monoclinic LaPdZn11 in #12 | r²SCAN | imaginary part of the dielectric constant due to interband transitions at 0.5 eV 114 | imaginary part of the dielectric constant due to interband transitions at 0.75 eV 64 | imaginary part of the dielectric constant due to interband transitions at 1 eV 46 | imaginary part of the dielectric constant due to interband transitions at 1.25 eV 37 | imaginary part of the dielectric constant due to interband transitions at 1.5 eV 29 | imaginary part of the dielectric constant due to interband transitions at 2 eV 26
orthorhombic V3MoRu2 in #65 | r²SCAN | imaginary part of the dielectric constant due to interband transitions at 3 eV 32 | imaginary part of the dielectric constant due to interband transitions at 5 eV 13
orthorhombic TmPdAl in #62 | r²SCAN | imaginary part of the dielectric constant due to interband transitions at 3 eV 8.6 | imaginary part of the dielectric constant due to interband transitions at 5 eV 6.6
HfTiCoCu in F-43m | r²SCAN | imaginary part of the dielectric constant due to interband transitions at 0.5 eV 59 | imaginary part of the dielectric constant due to interband transitions at 0.75 eV 56 | imaginary part of the dielectric constant due to interband transitions at 1 eV 33 | imaginary part of the dielectric constant due to interband transitions at 1.25 eV 28 | imaginary part of the dielectric constant due to interband transitions at 1.5 eV 18 | imaginary part of the dielectric constant due to interband transitions at 2 eV 13
CaMg3In2 in C2/m | r²SCAN | imaginary part of the dielectric constant due to interband transitions at 3 eV 11 | imaginary part of the dielectric constant due to interband transitions at 5 eV 2.2
Sc2Hf2N3 in C2/m | r²SCAN | imaginary part of the dielectric constant due to interband transitions at 3 eV 8.1 | imaginary part of the dielectric constant due to interband transitions at 5 eV 4.7
Pt2B in P63/mmc | r²SCAN | imaginary part of the dielectric constant due to interband transitions at 3 eV 12 | imaginary part of the dielectric constant due to interband transitions at 5 eV 7.3
orthorhombic Ca2AgGe3 in #69 | r²SCAN | imaginary part of the dielectric constant due to interband transitions at 0.5 eV 12 | imaginary part of the dielectric constant due to interband transitions at 0.75 eV 16 | imaginary part of the dielectric constant due to interband transitions at 1 eV 18 | imaginary part of the dielectric constant due to interband transitions at 1.25 eV 13 | imaginary part of the dielectric constant due to interband transitions at 1.5 eV 13 | imaginary part of the dielectric constant due to interband transitions at 2 eV 16
tetragonal MgCu4As2 in #136 | r²SCAN | imaginary part of the dielectric constant due to interband transitions at 3 eV 15 | imaginary part of the dielectric constant due to interband transitions at 5 eV 8.1
triclinic Ti4Ta2Nb2Mo in #2 | r²SCAN | imaginary part of the dielectric constant due to interband transitions at 0.5 eV 124 | imaginary part of the dielectric constant due to interband transitions at 0.75 eV 75 | imaginary part of the dielectric constant due to interband transitions at 1 eV 53 | imaginary part of the dielectric constant due to interband transitions at 1.25 eV 35 | imaginary part of the dielectric constant due to interband transitions at 1.5 eV 25 | imaginary part of the dielectric constant due to interband transitions at 2 eV 16
tetragonal LaCu4Si3 in #123 | r²SCAN | imaginary part of the dielectric constant due to interband transitions at 3 eV 14 | imaginary part of the dielectric constant due to interband transitions at 5 eV 8.1
Ti5ON4 in Immm | r²SCAN | imaginary part of the dielectric constant due to interband transitions at 3 eV 2.4 | imaginary part of the dielectric constant due to interband transitions at 5 eV 4.4
tetragonal V5Mo2Ir in #139 | r²SCAN | imaginary part of the dielectric constant due to interband transitions at 0.5 eV 76 | imaginary part of the dielectric constant due to interband transitions at 0.75 eV 62 | imaginary part of the dielectric constant due to interband transitions at 1 eV 56 | imaginary part of the dielectric constant due to interband transitions at 1.25 eV 44 | imaginary part of the dielectric constant due to interband transitions at 1.5 eV 39 | imaginary part of the dielectric constant due to interband transitions at 2 eV 31
cubic ZrCo4Pt in #216 | r²SCAN | imaginary part of the dielectric constant due to interband transitions at 3 eV 18 | imaginary part of the dielectric constant due to interband transitions at 5 eV 9.4
monoclinic Pd3CuSb in #11 | r²SCAN | imaginary part of the dielectric constant due to interband transitions at 3 eV 9.7 | imaginary part of the dielectric constant due to interband transitions at 5 eV 6.6
hexagonal Mg14ZnSb in #187 | r²SCAN | imaginary part of the dielectric constant due to interband transitions at 3 eV 4.6 | imaginary part of the dielectric constant due to interband transitions at 5 eV 0.98
monoclinic La6SbSe3S2 in #12 | r2SCAN+rVV10 | imaginary part of the dielectric constant due to interband transitions at 3 eV 3.7 | imaginary part of the dielectric constant due to interband transitions at 5 eV 6.4
rhombohedral Ni2CuSi4 in #166 | r²SCAN | imaginary part of the dielectric constant due to interband transitions at 0.5 eV 21 | imaginary part of the dielectric constant due to interband transitions at 0.75 eV 16 | imaginary part of the dielectric constant due to interband transitions at 1 eV 15 | imaginary part of the dielectric constant due to interband transitions at 1.25 eV 13 | imaginary part of the dielectric constant due to interband transitions at 1.5 eV 13 | imaginary part of the dielectric constant due to interband transitions at 2 eV 16
V4GeC2Sb in P-6m2 | r²SCAN | imaginary part of the dielectric constant due to interband transitions at 3 eV 13 | imaginary part of the dielectric constant due to interband transitions at 5 eV 16
monoclinic Cu8Zn2Ga in #12 | r²SCAN | imaginary part of the dielectric constant due to interband transitions at 0.5 eV 57 | imaginary part of the dielectric constant due to interband transitions at 0.75 eV 37 | imaginary part of the dielectric constant due to interband transitions at 1 eV 12 | imaginary part of the dielectric constant due to interband transitions at 1.25 eV 5.8 | imaginary part of the dielectric constant due to interband transitions at 1.5 eV 3.3 | imaginary part of the dielectric constant due to interband transitions at 2 eV 2.1
tetragonal SrMg4In4 in #137 | r²SCAN | imaginary part of the dielectric constant due to interband transitions at 3 eV 10 | imaginary part of the dielectric constant due to interband transitions at 5 eV 2.4
monoclinic Ca3Au2Zn4 in #12 | r²SCAN | imaginary part of the dielectric constant due to interband transitions at 3 eV 5.0 | imaginary part of the dielectric constant due to interband transitions at 5 eV 5.9
monoclinic HfNbPt4 in #12 | r²SCAN | imaginary part of the dielectric constant due to interband transitions at 0.5 eV 14 | imaginary part of the dielectric constant due to interband transitions at 0.75 eV 14 | imaginary part of the dielectric constant due to interband transitions at 1 eV 17 | imaginary part of the dielectric constant due to interband transitions at 1.25 eV 16 | imaginary part of the dielectric constant due to interband transitions at 1.5 eV 14 | imaginary part of the dielectric constant due to interband transitions at 2 eV 15
Hf4ZnGa10Al in P4mm | r²SCAN | imaginary part of the dielectric constant due to interband transitions at 0.5 eV 29 | imaginary part of the dielectric constant due to interband transitions at 0.75 eV 26 | imaginary part of the dielectric constant due to interband transitions at 1 eV 29 | imaginary part of the dielectric constant due to interband transitions at 1.25 eV 31 | imaginary part of the dielectric constant due to interband transitions at 1.5 eV 30 | imaginary part of the dielectric constant due to interband transitions at 2 eV 34
La2AuAl6Ge4 in R-3m | r²SCAN | imaginary part of the dielectric constant due to interband transitions at 0.5 eV 13 | imaginary part of the dielectric constant due to interband transitions at 0.75 eV 21 | imaginary part of the dielectric constant due to interband transitions at 1 eV 16 | imaginary part of the dielectric constant due to interband transitions at 1.25 eV 11 | imaginary part of the dielectric constant due to interband transitions at 1.5 eV 12 | imaginary part of the dielectric constant due to interband transitions at 2 eV 18
tetragonal Zr2Pd3Au in #99 | r²SCAN | imaginary part of the dielectric constant due to interband transitions at 0.5 eV 44 | imaginary part of the dielectric constant due to interband transitions at 0.75 eV 21 | imaginary part of the dielectric constant due to interband transitions at 1 eV 19 | imaginary part of the dielectric constant due to interband transitions at 1.25 eV 14 | imaginary part of the dielectric constant due to interband transitions at 1.5 eV 11 | imaginary part of the dielectric constant due to interband transitions at 2 eV 8.2
hexagonal Mg6NiAg2 in #189 | r²SCAN | imaginary part of the dielectric constant due to interband transitions at 3 eV 6.1 | imaginary part of the dielectric constant due to interband transitions at 5 eV 1.8
tetragonal V3Cr2Ru in #123 | r²SCAN | imaginary part of the dielectric constant due to interband transitions at 0.5 eV 43 | imaginary part of the dielectric constant due to interband transitions at 0.75 eV 26 | imaginary part of the dielectric constant due to interband transitions at 1 eV 22 | imaginary part of the dielectric constant due to interband transitions at 1.25 eV 26 | imaginary part of the dielectric constant due to interband transitions at 1.5 eV 29 | imaginary part of the dielectric constant due to interband transitions at 2 eV 40
orthorhombic V6Mo5As in #71 | r²SCAN | imaginary part of the dielectric constant due to interband transitions at 3 eV 28 | imaginary part of the dielectric constant due to interband transitions at 5 eV 15
rhombohedral Y2PdAl6Si4 in #166 | r²SCAN | imaginary part of the dielectric constant due to interband transitions at 3 eV 17 | imaginary part of the dielectric constant due to interband transitions at 5 eV 11
rhombohedral Ba2Mg2Zn15 in #166 | r²SCAN | imaginary part of the dielectric constant due to interband transitions at 0.5 eV 126 | imaginary part of the dielectric constant due to interband transitions at 0.75 eV 72 | imaginary part of the dielectric constant due to interband transitions at 1 eV 59 | imaginary part of the dielectric constant due to interband transitions at 1.25 eV 55 | imaginary part of the dielectric constant due to interband transitions at 1.5 eV 43 | imaginary part of the dielectric constant due to interband transitions at 2 eV 28
Y2PtAl8 in P4/mmm | r²SCAN | imaginary part of the dielectric constant due to interband transitions at 3 eV 19 | imaginary part of the dielectric constant due to interband transitions at 5 eV 9.0